DFT results

## AuNi₉In₂ in No. 65, under 6 GPa
DFT-PBE results
DOS within ~0.4 eV of E_F: 1.150 states/eV per atom
near-E_F spin polarization: -36.72 %
largest atomic spin magnetic moment: 0.354 μ_B

## Hf2Ti5IrSi8 in Pm, +3.6% biaxial strain in the (010) plane
DFT-PBEsol results
DOS within ~0.4 eV of E_F: 0.520 states/eV per atom
E_strain: 28.95 meV per atom
average in-plane stress (tensile positive): 8.095 GPa

## Pt₇PdGeSi₇ in No. 6
DFT-PBE results
DOS within ~0.4 eV of E_F: 0.247 states/eV per atom

## RuIrO4 in P21/c, -4.5% biaxial strain in the (001) plane, other dimensions held
DFT-r2SCAN results
DOS within ~0.4 eV of E_F: 0.492 states/eV per atom
E_strain: 99.95 meV per atom
average in-plane stress (tensile positive): -40.19 GPa

## TaNbCo₃Ga in No. 187, -2.4% uniaxial deformation along [0001]
DFT-PBE results
DOS within ~0.4 eV of E_F: 1.232 states/eV per atom
E_strain: 6.868 meV per atom
uniaxial stress σ (positive in tension): -6.848 GPa

## Mo3ReS8 in Imm2, +0.5% biaxial strain in the (010) plane
PBE+D3(BJ) results
DOS within ~0.4 eV of E_F: 0.246 states/eV per atom
E_strain: 0.493 meV per atom
average in-plane stress (tensile positive): 1.107 GPa

## TiTa₄NbC₆ in No. 156, +0.8% uniaxial deformation along [0001]
DFT-PBEsol results
DOS within ~0.4 eV of E_F: 0.316 states/eV per atom
E_strain: 1.031 meV per atom
uniaxial stress σ (positive in tension): 3.737 GPa

## Cr₂MoO₉ in No. 65, using the W₂MoO₉ cell parameters
DFT-r2SCAN results
DOS within ~0.4 eV of E_F: 0.638 states/eV per atom
largest atomic spin magnetic moment: 1.271 μ_B

## Si₆C₅Ge in No. 25
DFT-r2SCAN results
DOS within ~0.4 eV of E_F: 0.072 states/eV per atom

## Nb3TaO8 in C222, +1.5% shear strain between [100] and [001]
DFT-PBE results
DOS within ~0.4 eV of E_F: 0.195 states/eV per atom

## MoSiC₂ in No. 156
optB86b-vdW results
DOS within ~0.4 eV of E_F: 0.431 states/eV per atom

## Co2Ir in I4/mmm, at 5 GPa
DFT-PBE results
DOS within ~0.4 eV of E_F: 1.301 states/eV per atom
largest atomic spin magnetic moment: 1.470 μ_B

## VRu₂NiSi₂ in No. 26
DFT-PBE results
DOS within ~0.4 eV of E_F: 0.764 states/eV per atom

## ordered Ta₀.₃₇₅Nb₀.₆₂₅N in No. 156, +1.5% [0001] uniaxial strain, lateral dimensions fixed
DFT-PBE results
DOS within ~0.4 eV of E_F: 0.095 states/eV per atom

## HfTi₂C₃ in No. 12, +2% uniaxial deformation along [100]
DFT-PBE results
DOS within ~0.4 eV of E_F: 0.165 states/eV per atom
E_strain: 5.096 meV per atom
uniaxial stress σ (positive in tension): 8.017 GPa

## Lu₂ScTl₉ in No. 164
DFT-PBE results
DOS within ~0.4 eV of E_F: 0.516 states/eV per atom